crystal	space group	system	functional	result
SO2	P212121	at 2 GPa	vdW-DF-C09	lowest q = 0 optical phonon frequency ν<sub>opt</sub> (minus sign if imaginary) 81.15 cm⁻¹
MgScCu2	P63/mmc	-	DFT-PBEsol	B<sub>0</sub> 88 GPa